Simulation summary

* diamond cubic elemental silicon (Fd-3m), ruthenium at an interstitial site, charge +1, spin 1/2, about D2d symmetry, nucleus: Si with 4 Si at 2.33 to 2.40 Å and 1 Ru at 2.44 Å, 2.44 Å from the atom with the most spin, mean of 4 alike: DD-PBE0 on HSE06 geometries local spin population from Voronoi analysis 0.060 electrons